DFT results

a-InGaZnO4 model prepared by cooling at 270 K/ps, Ga atom (with a share of the trapped electrons; neighbours O at 1.84, 1.91 and 1.95 Å; nearest metal Ga at 2.46 Å; 3.04 Å from the defect) at interstitial H (charge -1; as a hydroxyl; nearest metals Zn at 2.6 Å, In at 2.6 Å, In at 2.7 Å, Ga at 3.0 Å and In at 3.4 Å) by DFT (r2SCAN) (remark: such values missed their lab check; a learned potential made the glass; metals trap two of the electrons, and in HSE06 such forms are almost never as stable as charge +1) => C_Q(⁷¹Ga) -30.0 MHz, EFG tensor asymmetry 0.28